Computed values

* baddeleyite-type HfO2, (Mg_Hf + C_O) complex, charge -1, spin 1/2, on the O site with 3 Hf at a mean 2.08 Å, about C1 symmetry, nucleus: Hf with 7 O at 2.03 to 2.23 Å, 3.08 Å from the atom with the most spin: r2SCAN on HSE06 geometries (remark: this charge is never the stable one; the isotropic part lacks core polarization) isotropic hyperfine coupling constant of ¹⁷⁷Hf 32.9 MHz, ¹⁷⁷Hf anisotropic hyperfine parameter b (A∥ = a + 2b) 1.71 MHz